Calculated properties

adsorbed CH2CCH2 on Al/Ir-terminated IrAl(110) was studied in rev-vdW-DF2, where its adsorption-induced change in zero-point energy equals 0.09 eV, its q_ads (Bader) equals -0.85 e, its ΔWF on adsorption, 1.02 nm² per adsorbate equals -0.33 eV and its highest harmonic vibrational frequency of the adsorbate equals 3014 cm⁻¹.

An O atom (bonded to 2 In and 1 Ga; 3.69 Å from the defect) at an O vacancy holding two H (charge +2; as one H on metal and a hydroxyl; the missing O was bonded to 2 In and 1 Ga; nearest metals Ga at 1.8 Å, In at 2.4 Å, Zn at 2.9 Å, In at 3.0 Å and In at 3.7 Å) in amorphous InGaZnO4 cooled from the melt at 270 K/ps was studied in r2SCAN meta-GGA (remark: not checked against measurements; a learned potential made the glass; without the cell's charged background, about 0.2 eV higher per unit of positive charge; with the core hole its sign may differ), where its O 1s binding energy shift in the initial-state approximation, relative to the O mean in the pristine film equals 0.14 eV and its initial-state O 1s core-level binding energy shift relative to the same atom in the defect-free structure equals 0.07 eV.

Within HSE06 hybrid DFT, an O vacancy plus added NH near the interface between amorphous Al2O3 and the amorphous InGaZn4O7 beneath it (0.2 Å into the amorphous Al2O3 from interface 1) (remark: one site in one model; the glass itself may hold the carrier; the passivant doesn't stay bonded at the defect; this method missed its lab check) is found to have an ε(+2/0) − E_VBM, a-InGaZn4O7 of 0.92 eV.

the gas-phase reaction SnCl3(NHiPr) → SnHCl3 + HN=CMe2 was studied in transition-state theory on CCSD(T)//PBE0-D3(BJ) (remark: not checked against measurements), where its lg(k∞/s⁻¹) at T = 200 °C equals -11.1, its lg(k∞/s⁻¹) at T = 300 °C equals -6.9 and its lg(k∞/s⁻¹) at T = 400 °C equals -3.8.